Calculated properties

Task: estimate the r2SCAN result for Cl at the Σ3 (112)[1-10] symmetric tilt grain boundary in fcc Rh (most stable site, one solute atom per 0.71 nm²).
Answer: solute-to-nearest-Rh distance for the Cl solute 2.34 angstrom, atoms-in-molecules (AIM) charge of the Cl solute atom -0.39 e and Voronoi polyhedral volume of the Cl solute atom 15.7 Å3